Simulation summary

When γ-titanium monohydride (P4$_2$/mmc, No. 131) (ε$_{biax}$ = +1.5% in the (001) plane) is calculated with DFT (PBE), the D(E) averaged from about 0.2 eV below to about 0.2 eV above E$_F$ is 0.599 states/eV per atom, the average electron speed at the Fermi level is 2.455 10⁵ m/s, the energy relative to the unstrained structure is 2.487 meV per atom and the mean in-plane normal stress in the tension-positive convention is 2.661 GPa.